Computed values

## (10-13) grain boundary in Ru with vacancies at both the loose site and the tight site
PET-MAD (a learned potential) results
segregation energy per point defect: -2.25 eV
grain-boundary energy γ<sub>GB</sub>: 0.627 J/m²
excess volume ΔV/A: 0.124 Å

## Σ17(410) grain boundary in Cu (structure 2) with a vacancy at the large-volume site
PET-MAD (a learned potential) results
segregation energy per point defect: -1.61 eV
grain-boundary energy γ<sub>GB</sub>: 0.958 J/m²
excess volume ΔV/A: 0.256 Å